formula & system & theory & remark & result \\
\hline
a-HfO2 with a surface OH coverage of 6.7 per nm² & reaction O-[C8H11O2Si]* + Hf(NMe2)4 → O-Hf(NMe2)3* + [C8H11O2Si]NMe2* (Hf(NMe2)4 = tetrakis(dimethylamido)hafnium) at a full inhibitor layer of trimethoxy(phenyl)silane (bound by SiPh(OMe)3 + H* → SiC8H11O2* + CH4O; 2.5 per nm²), less one molecule per cell,, 1.19 nm² supercell, gas pressure 10 Pa & transition-state theory on ωB97M-V//r²SCAN+rVV10 & not checked against measurements; an unconfirmed saddle; one patch of a glass that a learned potential made; the reference layer relaxed to a lower form; with estimated vibrations & log10 of the rate constant of the reaction from the adsorbed state in s⁻¹ (250 °C) -0.8 \\
a-Al2O3 with a surface OH coverage of 7.2 per nm² & reaction BCl3 → BCl2* + Cl*, 1.11 nm² supercell, gas pressure 10 Pa & transition-state theory on optB88-vdW//r²SCAN+rVV10 & r2SCAN+rVV10 missed its lab check on sticking probabilities; includes a surface proton's move; one patch of a glass that a learned potential made; other bonds change too; the slab has a lower form & log10 of the rate constant of the reaction from the adsorbed state in s⁻¹ (250 °C) 8.8 \\
Ru(0001) (clean surface) & reaction [C6H6N]* + Ru(PhEt)(Et-chd) → [C6H6N]Ru(PhEt)* + Et-chd (Ru(PhEt)(Et-chd) = (1-ethyl-1,4-cyclohexadiene)(ethylbenzene)ruthenium) at a full inhibitor layer of aniline (bound by aniline → C6H6N* + ½ H2; 1.9 per nm²), less one molecule per cell,, 1.57 nm² supercell, gas pressure 10 Pa & transition-state theory on rev-vdW-DF2//r²SCAN+rVV10 & not checked against measurements; from a constrained structure, not a true saddle; with estimated vibrations & log10 of the rate constant of the reaction from the adsorbed state in s⁻¹ (250 °C) -18.7 \\
a-TiO2 with a surface OH coverage of 4.1 per nm² & reaction O-H* + MoO2Cl2 → O-MoO2Cl* + HCl at a full inhibitor layer of butanethiol (bound by BuSH + OH* → C4H9S* + H2O; 2.7 per nm²), less one molecule per cell,, 1.46 nm² supercell, gas pressure 10 Pa & transition-state theory on HSE06-D3(BJ)//r²SCAN+rVV10 & not checked against measurements; one patch of a glass that a learned potential made; with estimated vibrations & log10 of the rate constant of the reaction from the adsorbed state in s⁻¹ (400 °C) 5.3 \\
amorphous Si3N4 with 4.3 NH2 and 4.3 NH per nm² & reaction [C5H9O2]* + Ru(EtCp)2 → EtCp* + [C5H9O2]Ru(EtCp) (Ru(EtCp)2 = bis(ethylcyclopentadienyl)ruthenium) at a full inhibitor layer of pivalic acid (bound by tBuCOOH + NH2* → C5H9O2* + NH3; 3.4 per nm²), less one molecule per cell,, 1.16 nm² cell, gas at 10 Pa & transition-state theory on optB88-vdW//r²SCAN+rVV10 & not checked against measurements; from a constrained structure, not a true saddle; its edge-sharing tetrahedra may be unusually reactive; one patch of a glass that a learned potential made; the slab has a lower form; with estimated vibrations & log10 of the rate constant of the reaction from the adsorbed state in s⁻¹ (250 °C) -46.6 \\
methylated amorphous SiO2 with 2.8 Si-CH3/nm² and 1.4 OH/nm² (model of SiOCH) & reaction [C2H3O2]* + Ru(cymene)(chd) → [C2H3O2]Ru(cymene)* + chd (Ru(cymene)(chd) = (1,3-cyclohexadiene)(p-cymene)ruthenium) at a full inhibitor layer of acetic acid (bound by AcOH + OH* → C2H3O2* + H2O; 0.7 per nm²), 1.45 nm² supercell, gas pressure 10 Pa & transition-state theory on ωB97M-V//r²SCAN+rVV10 & not checked against measurements; from a constrained structure, not a true saddle; one patch of a glass that a learned potential made; the constraint may raise the top; the slab may have a lower form; the true top may be higher; with estimated vibrations & log10 of the rate constant of the reaction from the adsorbed state in s⁻¹ (250 °C) -21.9 \\
hydroxylated monoclinic ZrO2(-111), with 4.5 bridging OH per nm² & reaction C6H11* + H2 → C6H12 + H* at a full inhibitor layer of 3-hexyne (bound by hexyne + H* → C6H11*; 3.0 per nm²), 1.33 nm² cell, gas at 10 Pa & transition-state theory on rev-vdW-DF2//r²SCAN+rVV10 & r2SCAN+rVV10 missed its lab check on layers' densities and losses; the adsorbed and transition states count from slightly different forms of the surface; the reference surface relaxed to a lower form; with estimated vibrations & log10 of the rate constant of the reaction from the adsorbed state in s⁻¹ (250 °C) -13.4 \\
bare C54-TiSi2(001) slab & reaction SiMe3(NMe2) → SiMe3* + NMe2* (with further changes of bonds; SiMe3(NMe2) = (dimethylamino)trimethylsilane), 1.57 nm² supercell, gas pressure 10 Pa & transition-state theory on rev-vdW-DF2//r²SCAN+rVV10 & this method missed its lab check on sticking probabilities; includes a rearrangement of the surface; the slab has a lower form & log10 of the rate constant of the reaction from the adsorbed state in s⁻¹ (250 °C) 4.1 \\
bare TiN(100) & reaction [C2H5O]* + Mo(NtBu)2(NMe2)2 → NMe2* + [C2H5O]Mo(NtBu)2(NMe2) (Mo(NtBu)2(NMe2)2 = bis(tert-butylimido)bis(dimethylamido)molybdenum) at a full inhibitor layer of ethanol (bound by EtOH → C2H5O* + ½ H2; 6.7 per nm²), 1.78 nm² cell, gas at 10 Pa & transition-state theory on optB88-vdW//r²SCAN+rVV10 & not checked against measurements; from a constrained structure, not a true saddle; with estimated vibrations & log10 of the rate constant of the reaction from the adsorbed state in s⁻¹ (250 °C) -38.8 \\
NH2/OH/NH-terminated amorphous Si2N2O (1.7, 3.4 and 3.4 groups/nm², respectively) & reaction N-H* + HfCp(NMe2)3 → N-Hf(C5H5)(NMe2)2* + HNMe2 (HfCp(NMe2)3 = (cyclopentadienyl)tris(dimethylamido)hafnium), 1.18 nm² supercell, gas pressure 10 Pa & transition-state theory on HSE06-D3(BJ)//r²SCAN+rVV10 & r2SCAN+rVV10 missed its lab check on sticking probabilities; a lower path may exist; its edge-sharing tetrahedra may be unusually reactive; one patch of a glass that a learned potential made; the slab has a lower form; with estimated vibrations & log10 of the rate constant of the reaction from the adsorbed state in s⁻¹ (250 °C) 6.7 \\
W(110) (clean surface) & reaction [C7H5O]* + Mo(CO)6 → [C7H5O]Mo(CO)5* + CO at a full inhibitor layer of benzaldehyde (bound by benzaldehyde → C7H5O* + ½ H2; 2.0 per nm²), 1.48 nm² supercell, gas pressure 10 Pa & transition-state theory on optB88-vdW//r²SCAN+rVV10 & not checked against measurements; with estimated vibrations & log10 of the rate constant of the reaction from the adsorbed state in s⁻¹ (250 °C) 0.1 \\
model native oxide of Cu: Cu2O(100), bridging OH coverage 5.6 per nm² & reaction O-H* + MoOF4 → O-MoF4(OH)*, 1.43 nm² supercell, gas pressure 10 Pa & transition-state theory on optB88-vdW//r²SCAN+rVV10 & r2SCAN+rVV10 missed its lab check on sticking probabilities; an electron probably moves on adsorption; with estimated vibrations & log10 of the rate constant of the reaction from the adsorbed state in s⁻¹ (250 °C) 2.0 \\